In3GaTe4 [I422], -1.6% uniaxial strain along [001] by PBEsol → cell parameter a 8.230 Å, c-axis length 6.909 Å, volumetric mass density 6.561 g/cm³, mean NN distance 2.981 Å, shortest center-to-vertex distance in the Ga coordination polyhedron 3.450 Å, maximum first-shell bond length around gallium 3.454 Å
Pt5Mo [Cm], biaxial ε∥ = +1%, (001) plane by LDA → cell parameter a 10.36 Å, cell length b 2.780 Å, c-axis length 6.419 Å, volumetric mass density 19.99 g/cm³, mean NN distance 2.686 Å, shortest center-to-vertex distance in the Mo coordination polyhedron 2.670 Å